DFT results

Calculations on gaseous Si3H8⁺ (doublet, cation of: trisilane) with ωB97X-D3(BJ) yield a Si-H distance (center to ligand) of 1.473 Å, a Si-Si distance (center to ligand) of 2.435 Å, a H-Si-H angle (at the central atom) of 115 degrees, a smallest H-Si-Si angle (at the central atom) of 112 degrees, a largest H-Si-Si angle (at the central atom) of 116 degrees and a Si-Si-Si angle (at the central atom) of 82 degrees.
Calculations on the second transition state in the aqueous cleavage of the Si-H bond of SiH(SiH3)2-H (a cluster model of silicon) by HF2⁻ (6 further explicit waters, etchant at 1 mol/L, associative path; at this point: Si-H breaks and H transfer) with B3LYP-D4/C-PCM yield a Si-H distance (bond to the leaving group) of 1.908 Å and a magnitude of the imaginary frequency of 491 cm-1.
With B3LYP-D4/C-PCM, we obtain for aqueous Si-H on the dimer of a nine-atom cage cut from Si(100) and capped with H (initial state, bond at the dash not yet attacked) a Si-H distance (bond to the leaving group) of 1.489 Å.
Calculations on the first transition state in the aqueous cleavage of the Si-H bond of Si(OH)F2-H by HF (3 further explicit waters, etchant at 1 mol/L, associative path; at this point: Si-F forms and H transfer) with B3LYP-D4/C-PCM yield a Si-H distance (bond to the leaving group) of 1.456 Å, a magnitude of the imaginary frequency of 210 cm-1, a Si-F distance (forming bond) of 2.316 Å and an angle between the forming bond and the bond to the leaving group of 74 degrees.
With B3LYP-D4/C-PCM, we obtain for the intermediate in the aqueous cleavage of the Si-H bond of Si(OSiH3)2(SiH3)-H (a cluster model of silicon's native oxide) by F⁻ (3 further explicit waters, etchant at 1 mol/L, associative path; at this point: adduct) a Si-H distance (bond to the leaving group) of 1.484 Å, a Si-F distance (new bond) of 1.822 Å and an angle between the new bond and the bond to the leaving group of 87 degrees.
With B3LYP-D4/C-PCM, we obtain for the first transition state in the aqueous cleavage of the Si-H bond of Si(GeH3)(SiH3)2-H (a cluster model of SiGe) by HF (3 further explicit waters, etchant at 1 mol/L, associative path; at this point: Si-F forms and 2 H transfers) a Si-H distance (bond to the leaving group) of 1.488 Å, a magnitude of the imaginary frequency of 475 cm-1, a Si-F distance (forming bond) of 1.903 Å and an angle between the forming bond and the bond to the leaving group of 87 degrees.
Calculations on the first transition state in the aqueous oxidation of the Si-H bond of SiH-H on an edge of a ten-atom cage cut from silicon and capped with H, as on a (100) face (a cluster model of silicon) by H2O2 (3 further explicit waters, etchant at 1 mol/L, multistep oxidation; at this point: Si-O forms and 2 H transfers) with B3LYP-D4/C-PCM yield a Si-H distance (bond to the leaving group) of 1.498 Å, a magnitude of the imaginary frequency of 437 cm-1, a Si-O distance (forming bond) of 2.005 Å and an angle between the forming bond and the bond to the leaving group of 79 degrees.
With ωB97X-D3(BJ), we obtain for the SiCl3CH2CH3···AlH(C2H5)2 product complex formed by gas-phase ligand exchange between SiHCl3 and Al(C2H5)3 (S = 0) a Si-H distance (bond that the reaction breaks) of 4.83 Å, a Si-H Mayer bond order (bond that the reaction breaks) of 0.00, a Al-C distance (bond that the reaction breaks) of 4.60 Å, a Al-C Mayer bond order (bond that the reaction breaks) of 0.00, a Si-C distance (bond that the reaction forms) of 1.84 Å and a Si-C Mayer bond order (bond that the reaction forms) of 1.15.